Computed values

| Compound | Space group | System | Functional | Result |
|---|---|---|---|---|
| AgAuPdSn2 | P3m1 | - | r2SCAN | lattice constant a 4.541 Å; lattice constant c 5.775 Å; density 10.44 g/cm³; mean distance to the nearest neighbour 2.747 Å; mean distance from Sn to its 6 nearest neighbours 2.843 Å |
| Au3O6Sc | P-1 | Zn substitutional on Au (ZnAu) (site 1 of 3), 1 in 9 | r2SCAN | lattice constant a 4.421 Å; lattice constant b 5.740 Å; lattice constant c 5.738 Å; mean distance from the doped site to its 4 nearest neighbours 1.977 Å; change in volume per atom 0.357 % |
| BiIn2Se4 | Imma | Pb substitutional on In (PbIn) (6-fold site), 1 in 8 | r2SCAN | lattice constant a 8.392 Å; lattice constant b 8.441 Å; lattice constant c 11.84 Å; mean distance from the doped site to its 6 nearest neighbours 3.048 Å; change in volume per atom 1.159 % |
| β-NOTa | P21/c | Te substitutional on Ta (TeTa), 25% Te | r2SCAN | lattice constant a 5.047 Å; lattice constant b 5.073 Å; lattice constant c 5.239 Å; mean distance from the doped site to its 7 nearest neighbours 2.148 Å; change in volume per atom 3.426 % |
| L10 AuCu | - | Be substitutional on Cu (BeCu), 1 in 16 | r2SCAN | lattice constant a 2.919 Å; lattice constant c 3.385 Å; mean distance from the doped site to its 12 nearest neighbours 2.725 Å; change in volume per atom -0.676 % |
| Ti2Zr2MoC5 | R3m | - | r2SCAN | lattice constant a 3.173 Å; lattice constant c 38.88 Å |
| NPtRhSr2 | P4/mmm | O substitutional on N (ON), 25% O | r2SCAN | lattice constant a 5.310 Å; lattice constant c 3.761 Å; mean distance from the doped site to its 2 nearest neighbours 1.984 Å; change in volume per atom -0.487 % |
| Fe4Hf5Pd | P4/mmm | - | r2SCAN | lattice constant a 3.100 Å; lattice constant c 16.42 Å; density 12.86 g/cm³; mean distance to the nearest neighbour 2.721 Å; shortest distance between two atoms 2.698 Å |
| Hf4ZnInN2 | P-6m2 | Ni substituting for Zn, 1 in 4 | r2SCAN | lattice constant a 3.232 Å; lattice constant c 14.12 Å; mean distance from the doped site to its 12 nearest neighbours 3.011 Å; change in volume per atom -0.863 % |
| FeCoP4 | P2/m | - | PBEsol | lattice constant a 4.880 Å; lattice constant b 2.745 Å; lattice constant c 5.552 Å |
| MgGeSn2O6 | R3 | Ga substituting for Sn (site 2 of 2), 1 in 8 | r2SCAN | lattice constant a 5.368 Å; lattice constant c 14.39 Å; mean distance from the doped site to its 6 nearest neighbours 2.020 Å; change in volume per atom -2.340 % |
| AgAuIn4 | P4/mmm | Cd substitutional on Ag (CdAg), 1 in 4 | r2SCAN | lattice constant a 4.673 Å; lattice constant c 6.657 Å; mean distance from the doped site to its 8 nearest neighbours 2.949 Å; change in volume per atom 1.563 % |